crystal & symmetry & functional & result \\
\hline
Hf3Zr5C2N6 & Pm & r²SCAN & crystal density 9.423 g/cm³; mean distance to the closest neighbouring atom 2.272 Å; lattice constant a 5.628 Å; lattice constant b 3.249 Å; unit cell dimension c 10.76 Å; conventional unit-cell parameter β 100.1 deg \\
Mg2CdZnSO3 & Pm & GGA-PBEsol & crystal density 4.289 g/cm³; mean distance to the closest neighbouring atom 2.037 Å; lattice constant a 5.650 Å; lattice constant b 3.512 Å; unit cell dimension c 5.979 Å; conventional unit-cell parameter β 90.46 deg \\
Cd3Se4Zn & P-43m & GGA-PBE & crystal density 5.308 g/cm³; mean distance to the closest neighbouring atom 2.570 Å; lattice constant a 6.080 Å; Se–neighbour distance averaged over the 4 closest atoms 2.635 Å \\
I2MoP2Re & Pmc21 & r2SCAN+D3(BJ) & crystal density 7.390 g/cm³; mean distance to the closest neighbouring atom 2.478 Å; lattice constant a 3.446 Å; lattice constant b 12.60 Å; unit cell dimension c 6.187 Å; Re–neighbour distance averaged over the 8 closest atoms 2.701 Å \\